Compound, Case, Functional, Remark, E_TS − E(gas-phase reactant) [eV]
"splitting of an adsorbed O₂ molecule into 2 O adatoms on O-precovered Ru(101̄5), initial O coverage 8.9 nm⁻²", 1.35 nm² cell, RPBE//rev-vdW-DF2, "the layer rearranges into a higher form than its reference, and a lower one may exist; the search may have missed a lower arrangement of the layer; any barrier to entering the layer is left out", -0.28
*CH₃OH → *CH₃O + *H on Mo(110) predosed with fluorine to 10.7 atoms nm⁻², 1.12 nm² cell, RPBE//rev-vdW-DF2, "the layer has a lower arrangement that the search missed; the barrier may be too high, as the path starts above the reactants' lowest state; counts from the reactant's rearranged layer; the top may be too high, as its layer is in a higher form than the reactant's; any barrier to entering the layer is left out", 0.91